DFT results

[PET-MAD-S 1.6 (machine-learned potential)] Ca3Sn2GeTe6 (P1): bulk modulus B0 = 34 GPa
[SevenNet-l3i5+D3(BJ) (machine-learned potential)] Mo2SSe2Te (Pm, monoclinic): V/N = 20.3 Å3/atom
[r2SCAN meta-GGA] TaNb3V2C3 (P3m1): ΔEf = -0.58 eV per atom
[HISS] Al6WNbTi4 (C2/m, monoclinic): DOS near EF (about ±0.4 eV) = 0.457 states/eV per atom
[GGA-PBEsol] PbZr2HfO8 (I-42m, tetragonal): Hill-averaged shear modulus GH = 50.80 GPa, VRH-averaged elastic modulus E = 139.6 GPa, C11 = 411.1 GPa, C12 = 130.8 GPa, C13 = 84.92 GPa, C33 = 275.5 GPa
[GGA-PBEsol] AlNi2La2 (Immm, orthorhombic): density ρ = 6.995 g/cc, average nearest-neighbor distance = 2.701 Å, a-axis length = 4.279 Å, b-axis length = 5.471 Å, cell parameter along the c axis = 8.562 Å, average of the 15 shortest interatomic distances from the La site = 3.261 Å
[PET-OMat-S (machine-learned potential)] FeTaO4 (F222): bulk modulus B0 = 167 GPa
[HSE03] Cu3Se2 (R32, rhombohedral), on the lattice of Pd3Se2: computed band-gap energy = 0.00 eV
[GGA-PBEsol] Cd4MgSe2Te3 (R3m, rhombohedral): V/N = 31.5 Å3/atom
[GGA-PBEsol] AgLuFr2Br6 (Fm-3m, cubic), -1.5% uniaxial strain along [110]: elastic strain energy = 0.649 meV per atom, tension-positive uniaxial stress = -0.421 GPa
[DFT-LDA] NbAlPbSrO6 (F-43m, cubic) (remark: doubtful: the cell and its end members may not have kept one structure): mixing energy relative to Sr2AlNbO6 and Pb2AlNbO6 in the Fm-3m structure = -0.729 meV per atom
[r2SCAN meta-GGA] Cs2SeF2Cl4 (I4/mmm, tetragonal), +0.75% uniaxial strain along [110]: V/N = 29.2 Å3/atom
[DD-RSH-CAM] BSe (R-3m): computed minimum direct band gap = 4.182 eV
[GGA-PBEsol] AlB3P2Sb2 (Cmm2), at 12 GPa: computed band-gap energy = 0.00 eV
[HISS] CoIrMnSi (F-43m, cubic), at 12 GPa: net magnetic moment μ = 1.25 μB/atom
[PET-OMAD-S (machine-learned potential)] wurtzite silicon carbide, +1.2% shear strain between [11-20] and [1-100]: lowest ω_opt(Γ) (< 0 if imaginary) = 257.2 1/cm